{"compound": "Al4 As1 Te3", "space_group": "I4/mmm", "method": "optPBE-vdW", "lowest optical phonon at the zone centre (negative if imaginary) [cm⁻¹]": -83.53}
{"compound": "Al2 N1 P1", "space_group": "Pmn2_1", "method": "PET-OMAD-S (machine-learned potential)", "lowest optical phonon at the zone centre (negative if imaginary) [cm⁻¹]": 112.2, "mean lattice thermal conductivity at 300 K [W/(m K)]": 29.70, "mean lattice thermal conductivity at 300 K with a single isotope of each element [W/(m K)]": 29.71}
{"compound": "ordered ZnS0.6Te0.4", "space_group": "C2", "system": "+3% axial strain along [010] at fixed cross-section", "method": "LDA", "calculated smallest direct gap [eV]": 1.061}
{"compound": "As1 Bi3 Se2 Te4", "space_group": "Cm", "method": "HSE06+D3(BJ)", "calculated smallest direct gap [eV]": 0.322, "hole mass (harmonic mean over directions) [m_e]": 0.115}
{"compound": "Br1 Cd1 Cl1 O2 Sr2", "space_group": "I4mm", "method": "r2SCAN+D3(BJ)", "remark": "without LO-TO splitting", "highest zone-center phonon frequency [cm⁻¹]": 582}
{"compound": "Co1 Fe2 Pt2", "space_group": "I4mm", "method": "PBEsol", "elastic constant C13 [GPa]": 203.3, "elastic constant C33 [GPa]": 292.0, "elastic constant C44 [GPa]": 125.2, "largest spin moment on one atom [μB]": 2.955, "Poisson's ratio (Hill average)": 0.324, "longitudinal speed of sound in a polycrystal [km/s]": 4.945}
{"compound": "InGaAl2As2Sb2", "space_group": "P2", "method": "PBEsol", "remark": "doubtful: the gap is so narrow that the bands may be inverted", "hole mass (harmonic mean over directions) [m_e]": 0.083}
{"compound": "Ga2 S2 Te1", "space_group": "I4_1md", "system": "-1.5% strain applied along the [100] axis", "method": "PBEsol", "calculated smallest direct gap [eV]": 2.018}